formula  symmetry  case  lab value  functional  remark  result
KSbO2  #166  -  -  PBEsol  doubtful: the gap is so narrow that the bands may be crossed or inverted  calculated band-gap energy 0.1 eV
Cr3Si4As2  #21  -  -  PBEsol  -  D_calc 6.088 g/cm³; mean nearest-neighbour distance 2.484 Å; cell length a 4.493 Å; lattice parameter b 7.778 Å; lattice constant c 6.526 Å; average nearest-neighbor distance at the 10-coordinate Cr site 2.569 Å
ordered Si0.5Ge0.5  #51  -2% (010) biaxial strain  Si0.5Ge0.5 (alloy, amorphous): optical gap 1.43 eV (film, hydrogenated a-Si,Ge:H, about 50 at.% Ge, magnetron sputtered, Tauc plot)  GW (G₀W₀@PBE)  doubtful: the step to a band edge, which was taken from another method's bands, may not hold here  calculated band-gap energy 0.5 eV
TiCr3Al2C2  #156  +2.4% axial strain in the [11-20] direction  -  PET-OMAD-S (machine-learned potential)  -  energy difference ΔE with respect to the unstrained lattice 4.961 meV/atom; stress along the uniaxial loading direction (positive for tension) 5.761 GPa
CaSn3O4  -  sheet  -  rVV10  doubtful  E_vac − E_CBM 3.6 eV
HfZrW2Mo2  #44  -  -  PBE+SOC  -  average DOS within approximately ±0.2 eV of the Fermi level 0.499 states/eV per atom
TaNb2Ru3  P4/mmm  -  -  PW91  doubtful: it includes the strain energy of another functional's geometry  formation energy from the elements -0.3 eV per atom
HfV3Si4  #25  -  -  PBE  -  average DOS within approximately ±0.2 eV of the Fermi level 0.625 states/eV per atom